With r2SCAN, we obtain for LiCa3GdPd11O16 (Cm) a density of 7.45 g/cm³, an energy above the convex hull of competing phases of 9 meV/atom and a cohesion energy of 4.66 eV atom⁻¹.

With r2SCAN+rVV10, we obtain for CdAlSiP3 (P21) a density of 3.46 g/cm³, an energy above the convex hull of competing phases of 10 meV/atom and a cohesion energy of 3.85 eV atom⁻¹.